First-principles data

r2SCAN+rVV10 run on Ca3Ga2Cl8 (C2/m) finished: me* along b = 0.57 mₑ, electron mass 24° off the [101] direction = 0.68 mₑ, electron mass 17° off the [101̄] direction = 1.3 mₑ